Simulation summary

theta-Al2O3 (space group C2/m), F on O's site next to F on O's site, in its lowest form at each charge
functional: DD-r2SCAN
remark: not checked against measurements
relaxation volume of the defect with charge -1, electron chemical potential at the VBM: 8.5 Å3
relaxation volume (charge state -1, electron reservoir at the CBM): 1.2 Å3

amorphous GaZnO_x (Ga/Zn = 1/5), O atom (neighbours Zn at 1.95 Å (which has 4 O), Zn at 1.97 Å (4 O), Zn at 2.00 Å (4 O), Zn at 2.14 Å (4 O)), quenched structure 5, no defects, broadening of 1 eV, energy axis shifted so the ZnO peak matches experiment
functional: r2SCAN with a full core hole
remark: such values missed their lab check; a learned potential made the glass
O K-edge absorption onset at a cross section of 0.25 Mb: 531.86 eV
center of gravity of the O K-edge absorption from 528 to 548 eV: 538.55 eV
O K-edge XANES peak energy (peak 1 of 4): 533.8 eV
position of the 2nd of 4 oxygen K-edge absorption peaks: 537.6 eV
oxygen K-edge NEXAFS peak position (3rd peak out of 4): 541.1 eV
photon energy of the 4th of 4 absorption maxima at the oxygen K edge: 543.1 eV

amorphous indium gallium zinc oxide with an atomic ratio of In:Ga:Zn = 1:3:2, O atom (bonded to 2 Ga and 1 Zn; 3.79 Å from the defect) at an O vacancy (charge +2; the missing O was bonded to 2 Ga and 1 Zn; nearest metals Ga at 1.9 Å, Zn at 2.6 Å, Ga at 2.6 Å, Ga at 3.3 Å and Zn at 3.4 Å)
functional: r²SCAN
remark: such values missed their lab check; a learned potential made the glass
¹⁷O quadrupolar coupling constant C_Q: 5.87 MHz
quadrupolar asymmetry parameter η_Q: 0.52

hydroxyl-covered monoclinic ZrO2(-111) with a bridging OH density of 4.5 × 10¹⁴ cm⁻², Cl atom (bonded to Zr of the surface; accepting 2 H bonds from O) of reacted SOCl2 (split into OS (on O and Zr), HCl (with H from the slab, on Zr) and Cl (on Zr)), θ = 0.75 nm⁻²
functional: r2SCAN ΔSCF on r2SCAN+rVV10 geometries
remark: its lab check passed, but had no case like this; other products may be lower
E_B(Cl 2p3/2) (adsorbate-free surface E_vac = 0, calibrated to one experimental line): 202.17 eV

(101) surface of α-cristobalite SiO2 with 4.9 Q³ silanols/nm², band of the rock of CH3 bonded to N (mixed with the antisymmetric N-C stretch of CH3 bonded to N; the 3rd highest in wavenumber of 3 such; 6 modes per cell) at the reacting site after the step Ge-O-H* + Hf(NMe2)4 → Ge-O-Hf(NMe2)3* + HNMe2 (earlier: GeCl4 binds at O-H and loses Cl as HCl, then H2O replaces the grafted group's Cl with OH, releasing HCl (three times)), computational cell 1.6 nm² in area
functional: GGA-PBEsol
remark: not checked against measurements; the product may have lower forms; rough, from few k-points
per-cell infrared absorption intensity summed over x and y in the surface plane: 30 km/mol

(V_O + F) near the interface of amorphous SiO2 with overlying monoclinic HfO2(001), distance to interface 2 = 0.5 Å, in m-HfO2
functional: HSE
remark: one site in one model; one charge is only metastable; includes a wider rearrangement of the stack; this method missed its lab check
CTL (-2/-3) relative to the m-HfO2 VBM: 6.21 eV

AlAs, vanadium-for-Al substitution, energetically preferred configuration in each charge state
functional: HSE
remark: not checked against measurements
formation energy change ΔE_form of the defect in charge state 0 for a -1.5% hydrostatic change in cell volume: 18 meV
formation energy change ΔE_form of the defect in charge state 0 for a +1.5% hydrostatic change in cell volume: -18 meV
formation energy relative to the unstrained crystal at -2% biaxial strain in the (001) plane, most stable orientation, defect charge 0: 14 meV
formation energy relative to the unstrained crystal at +2% biaxial strain in the (001) plane, most stable orientation, defect charge 0: -33 meV
E_form(ε = -1%) − E_form(ε = 0), uniaxial σ ∥ [110], q = 0, lowest-energy orientation: 5 meV
E_form(ε = +1%) − E_form(ε = 0), uniaxial σ ∥ [110], q = 0, lowest-energy orientation: -8 meV

HfZrO4 (space group Pc), Ga on Hf's site next to W on Hf's site, polar orthorhombic phase, Hf and Zr in alternate (001) planes, charge 0, spin 1/2, about C1 symmetry, nucleus: Zr with 7 O at 2.02 to 2.32 Å, 3.46 Å from the atom with the most spin
functional: r2SCAN on HSE06 geometries
remark: hardly checked against measurements for such a metal; the isotropic part is numerically unsure by about 3 MHz; the isotropic part lacks core polarization; in a test radical the isotropic part was over 25% off the all-electron value
isotropic ⁹¹Zr HFCC: -9.94 MHz